First-principles data

Crystal; Space group; Case; Functional; Calculated band gap [eV]
HfSSe; P3m1, trigonal; under 8 GPa; HSE06+D3(BJ); 0.35